Calculated properties

BaSn2Bi (space group No. 8) | HSE06 | calculated E_gap with SO coupling: 0.00 eV
Pt6Cu5 (space group No. 1) | r2SCAN | calculated E_gap with SO coupling: 0.00 eV